Simulation summary

| formula | symmetry | case | theory | remark | result |
|---|---|---|---|---|---|
| *CH3N(CH3)CH2CN(CH)CH3 → *CH3N(CH2)CH2CN(CH)CH3 + *H on the Al/Co-terminated CoAl(110) facet | - | - | harmonic transition-state theory on optB88-vdW//rev-vdW-DF2 | the same calculation in rev-vdW-DF2 missed its lab check on barriers | log10 of the forward rate constant in s⁻¹ (200 °C) 6.0; log10 of the forward rate constant in s⁻¹ (300 °C) 7.2; log10 of the forward rate constant in s⁻¹ (400 °C) 8.1; log10 of the backward rate constant in s⁻¹ (300 °C, per site at unit coverages) 3.3 |
| reaction Ta(CH3O)5(g) + 4 [Al(N(CH3)2)3]2(g) → Al3Ta(s) + 5 Al(N(CH3)2)2(CH3O)(g) + 14 CH3NCH2(g) + 7 H2(g) | - | - | r²SCAN+rVV10//rev-vdW-DF2 | this method missed its lab check, putting depositions too far uphill | electronic reaction energy 29.44 eV; reaction free energy with each gas at 1 bar (200 °C) 10.21 eV; reaction free energy with each gas at 1 bar (300 °C) 6.78 eV; reaction free energy with each gas at 1 bar (400 °C) 3.34 eV |
| amorphous In-Ga-Zn-O (In:Ga:Zn = 5:1:3) | - | O atom (bonded to 3 In; 3.02 Å from the defect) at interstitial H (charge -1; as H on metal; nearest metals Zn at 1.7 Å, In at 1.7 Å, Zn at 2.5 Å, In at 3.1 Å and In at 3.3 Å) | DFT (r2SCAN) | not checked against measurements; a learned potential made the glass; usually not the lowest form at this charge; without the cell's charged background, about 0.2 eV higher per unit of positive charge; with the core hole its sign may differ | initial-state O 1s binding-energy shift (relative to its element's mean in the defect-free film) -0.28 eV; initial-state O 1s binding-energy shift (relative to the same atom without the defect) -0.02 eV |
| the gas-phase dissociative electron attachment e⁻ + BFI → BF + I⁻ | - | - | PBE0-D3(BJ)//ωB97X-D3(BJ) | not checked against measurements | thermochemical threshold energy at 0 K -1.35 eV |
| MoO(OH)(ads) → MoO2(ads) + H(ads) on the Mo(110) surface | - | - | RPBE//rev-vdW-DF2 | - | activation barrier from the adsorbed reactant 0.67 eV |
| InGaZnO4 in the amorphous state | - | O atom (bonded to 1 In, 2 Ga and 1 Zn; 3.50 Å from the defect) at interstitial H (charge +1; as a hydroxyl; nearest metals In at 2.5 Å, In at 2.7 Å, Ga at 2.7 Å, Ga at 2.9 Å and In at 3.1 Å) | DFT (r2SCAN) | such values missed their lab check; a learned potential made the glass | quadrupole coupling C_Q of ¹⁷O 2.37 MHz; field-gradient asymmetry η 0.49 |
| the gas-phase dissociative ionization e⁻ + GeH3(SMe) → GeH3 + SMe⁺ + 2 e⁻ | - | - | PBE0-D3(BJ)//ωB97X-D3(BJ) | not checked against measurements | thermochemical threshold energy at 0 K 12.21 eV |
| Cu(111) (clean surface) | - | tricarbonyl(2,3-dimethylbutadiene)ruthenium adsorbed on a full inhibitor layer of pyridine (bound by pyridine → C5H4N* + ½ H2; 4.7 per nm²), 1.48 nm² supercell | transition-state theory on optB88-vdW//r²SCAN+rVV10 | not checked against measurements; with estimated vibrations | log10 of the rate constant of molecular desorption in s⁻¹ (150 °C) 12.0 |
| Ga2O3 in the amorphous state | - | O atom (neighbours Ga at 1.83 Å (which has 3 O), Ga at 1.88 Å (5 O), Ga at 1.98 Å (5 O); 2.91 Å from the defect) at an O vacancy (charge +1; the missing O was bonded to 3 Ga; nearest metals Ga at 1.9 Å, Ga at 2.2 Å, Ga at 2.6 Å, Ga at 2.7 Å and Ga at 2.9 Å) | LAK on r²SCAN geometries | not checked against measurements; a learned potential made the glass; this form is never the stable one in HSE06 | isotropic ¹⁷O hyperfine coupling -41.0 MHz; principal ¹⁷O hyperfine value (smallest in size) -28.3 MHz; principal ¹⁷O hyperfine value (middle in size) -29.0 MHz; principal ¹⁷O hyperfine value (largest in size) -65.7 MHz |
| dissociative ionization of gas-phase SnFCl by electron impact to give SnF⁺ + Cl + 2e⁻ | - | - | B2GP-PLYP-D3(BJ)//ωB97X-D3(BJ) | not checked against measurements | thermochemical threshold energy at 0 K 11.23 eV |
| *CH2CCCCH2 → *CH2CCCCH + *H on the Co/Si-terminated CoSi2(110) facet | - | - | RPBE//rev-vdW-DF2 | not checked against measurements | reaction energy (each species adsorbed separately) 0.29 eV |
| otherwise H-covered 4H-SiC(000-1) | - | reaction SiH4(g) → SiH3* + H* (dissociative adsorption) at two neighbouring top atoms (bare C and bare C), 0.98 nm² cell | RPBE//r²SCAN+rVV10 | not checked against measurements | adsorption energy before reaction (negative if bound) 0.14 eV; reaction energy (from the separated reactants to the product) -3.65 eV |
| amorphous In-Ga-Zn-O (In:Ga:Zn = 1:1:2) | - | O vacancy (charge +1; the missing O was bonded to 3 In and 1 Zn; nearest metals In at 2.0 Å, Zn at 2.0 Å, In at 2.4 Å, In at 2.8 Å and Zn at 3.7 Å) | DFT (r2SCAN) | not checked against measurements; a learned potential made the glass; this form is never the stable one in HSE06 | standard deviation of the whole ESR pattern from In, Ga and H hyperfine splittings 238.7 mT; standard deviation of the whole ESR pattern from In, Ga and H hyperfine splittings (without the nucleus that adds most) 39.7 mT; participation ratio of the spin (as a share of a cell of about 160 atoms) 0.072 |
| gaseous Re(O)H⁻ | - | quartet, anion of: hydridooxorhenium | ωB97X-D3(BJ) | - | Re-O distance 1.730 Å; Re-H distance 1.712 Å; H-Re-O angle 123 degrees |
| amorphous Si3N4 with 4.3×10¹⁴ cm⁻² NH2 and 4.3×10¹⁴ cm⁻² NH | - | reaction N-H* + Hf(OiPr)4 → N-Hf(OiPr)3* + iPrOH (Hf(OiPr)4 = tetraisopropoxohafnium) at a full inhibitor layer of acetic acid (bound by AcOH + NH2* → C2H3O2* + NH3; 4.3 per nm²), less one molecule per cell,, 1.16 nm² supercell | ωB97M-V//r²SCAN+rVV10 | not checked against measurements; its edge-sharing tetrahedra may be unusually reactive; one patch of a glass that a learned potential made; the slab has a lower form | transition-state energy (relative to the separated reactants) -0.47 eV; shift of the transition-state energy by the inhibitor (inhibited less uninhibited surface, each at its best site) 0.75 eV; reaction energy (from the separated reactants to the adsorbed products) -0.96 eV; reaction energy (from the separated reactants to the separated products) -0.70 eV |
| cubic AlIr | Pm-3m | Pd on Al's site at the antiphase boundary on (110), shift vector 1/2[1-11], laterally offset from the ideal fault structure | DFT (r2SCAN) | - | Bader charge of Pd (on the site nearest the fault plane) -0.37 e; distance from Pd to its nearest atom (on the site nearest the fault plane) 2.593 Å; Bader charge of Pd (far from the fault) -0.22 e; distance from Pd to its nearest atom (far from the fault) 2.667 Å; relaxation volume (far from the fault) 2.8 Å³ |